Calculated properties

Q: What does r2SCAN meta-GGA give for Au1 Si1 Sr1 Zn2 [Imm2]?
A: The ε′(633 nm) is -3.0 and the imaginary part of the dielectric function at 633 nm is 19.

Q: What does r2SCAN meta-GGA give for scheelite-type zirconium germanate?
A: The elastic modulus c16 is 23.3 GPa.

Q: What does r2SCAN meta-GGA give for Sc3ZnIn [Cmcm]?
A: The atomic volume is 21.5 Å³ per atom.

Q: What does r2SCAN meta-GGA give for As3 Ni3 Zr2 [Pnma]?
A: The NN Ni–As separation is 2.30 angstrom and the NN Zr–As separation is 2.70 angstrom.